Calculated properties

Calculations on As₇Mg₆Ni₁₆ (Fm-3m) with r2SCAN meta-GGA yield a G of 60.8 GPa, a Young's modulus E of 161 GPa, a Poisson's coefficient ν of 0.32, a mass density of 7.16 g/cm^3, a hydrostatic bulk modulus of 151 GPa and a universal elastic anisotropy (AU) of 0.00.

With r2SCAN meta-GGA, we obtain for S₆Sc₅Y (C2/m) a G of 56.9 GPa, a Young's modulus E of 144 GPa, a Poisson's coefficient ν of 0.27, a mass density of 3.83 g/cm^3, a hydrostatic bulk modulus of 105 GPa and a universal elastic anisotropy (AU) of 1.6.

Calculations on FeN2F2 (C2/m) with r²SCAN+rVV10 yield a G of 9.4 GPa, a Young's modulus E of 25.1 GPa, a Poisson's coefficient ν of 0.33, a mass density of 2.86 g/cm^3, a hydrostatic bulk modulus of 15.9 GPa and a universal elastic anisotropy (AU) of 9.3.

Calculations on Cu₃RhTi₈ (P4/mmm) with r2SCAN meta-GGA yield a G of 65.8 GPa, a Young's modulus E of 171 GPa, a Poisson's coefficient ν of 0.30, a mass density of 6.13 g/cm^3, a hydrostatic bulk modulus of 142 GPa and a universal elastic anisotropy (AU) of 0.74.